Computed values

r²SCAN run on LaAl2Ge2 [I4/mmm] finished: formation energy = -0.45 eV/atom
r²SCAN+rVV10 run on CsCdSb [P6̄m2, no. 187] finished: formation energy = -0.51 eV/atom
r²SCAN+rVV10 run on Be₃O(P₂O₇) [R3m, no. 160] finished: formation energy = -2.59 eV/atom
r²SCAN+rVV10 run on VReCl₆ [P31m, no. 157] finished: V/N = 23.7 Å³ per atom